DFT (PBEsol) gives the (10-10) surface of w-BN [P63mc] (11.1 Å film) (remark: doubtful: it includes the strain energy of another functional's geometry) a surface energy of 2.58 J/m². DFT (PBE) gives the C2 Ca1 Ga2 (110) surface [P2/m, #10] (5.1 Å film) a surface energy of 0.29 J/m². DFT (PBE) gives the (11-20) surface of Ga3Al2P4As [R3m] (5.9 Å film) an ionization potential of 5.47 eV. MACE-MPA-0 (machine-learned potential) gives the Ga1 Mn1 Sn1 (100) surface [P4/nmm, #129] (4.0 Å film) a surface energy of 0.85 J/m². DFT (PBE) predicts that the Ir1 Pt2 (001) surface [Immm, #71] (4.2 Å film) has a mean distance to the nearest neighbour of 2.706 Å, a distance between the film's outermost nuclei of 2.681 Å and a shortest distance between two atoms of 2.681 Å. DFT (PBEsol) predicts that Hf1 O6 Sr2 Ti1 [I4/m, #87] has a volume of 12.6 Å³ per atom. DFT (PBE) predicts that ordered Sn0.375Si0.625 [P-43m, #215] has a mean electron effective mass of 0.17 electron masses. DFT (PBEsol) gives the wurtzite AlN (10-10) surface [P6_3mc, #186] (13.5 Å film) an ionization potential of 5.72 eV. In experiments on AlN (P63mc), the ionisation energy is 9.5 eV (air-exposed epitaxial film, unchanged after sputter and anneal, synchrotron ARUPS).